(010) CsHgFCl2 surface (P2_1/m), slab thickness = 11.2 Å by sX-LDA (remark: doubtful: it includes the strain energy of another functional's geometry) -> surface energy 0.23 J/m2
(010) SrTeF6 surface (C2/m), slab thickness = 9.5 Å by HSE06 hybrid DFT -> surface energy 0.40 J/m2
(110) Sc4PtIn3 surface (P4/mmm), slab thickness = 9.1 Å by AM05 (remark: doubtful: it includes the strain energy of another functional's geometry) -> surface energy 1.18 J/m2
thallium manganese chloride (TlMnCl3) (Pnma), (001) facet, slab thickness = 7.2 Å by HSE06 hybrid DFT -> surface energy 0.10 J/m2
Al5P2As3 (C2), (100) surface, 4.4 Å film by r²SCAN+D4 -> surface energy 1.74 J/m2
(10-10) AuRhO2 surface (P6_3/mmc), slab thickness = 8.0 Å by HSE06 hybrid DFT -> surface energy 1.14 J/m2
(100) Mg5Ga4Al4 surface (I4/m), slab thickness = 7.7 Å by SevenNet-l3i5 (machine-learned potential) -> surface energy 0.64 J/m2
(110) GeSiC surface (I4_1md), slab thickness = 4.7 Å by PET-MAD-S 1.6 (machine-learned potential) -> surface energy 1.31 J/m2
(010) Pd3Au4 surface (Immm), slab thickness = 7.9 Å by DFT (PBEsol) -> surface energy 1.61 J/m2
(010) Ag5Cu4 surface (Fmmm), slab thickness = 8.1 Å by DFT (PBEsol) -> surface energy 1.33 J/m2
(100) Nb2Cu surface (P4/nmm), slab thickness = 8.1 Å by PET-OMat-S (machine-learned potential) -> surface energy 2.14 J/m2
ZnVO3 (Cmcm), (010) surface, 5.1 Å film by PBEsol+U+SOC (remark: doubtful: it includes the strain energy of another functional's geometry) -> surface energy 0.77 J/m2
Y4InSe3 (I4/mmm), (100) surface, 14.5 Å film by DFT (PBEsol) -> surface energy 0.67 J/m2
Hf3Si (Pm-3m), (111) surface, 12.2 Å film by r²SCAN+SOC (remark: doubtful: it includes the strain energy of another functional's geometry) -> surface energy 1.75 J/m2
(110) Pt2Au surface (I4/mmm), slab thickness = 4.0 Å by r2SCAN meta-GGA -> surface energy 1.79 J/m2
(100) TiPdNiAu surface (I-4m2), slab thickness = 7.7 Å by PET-OMat-S (machine-learned potential) -> surface energy 1.82 J/m2